Calculated properties

[optB86b-vdW] Sr3SSe2 (#164) (remark: without LO-TO splitting): highest zone-center phonon = 233 cm⁻¹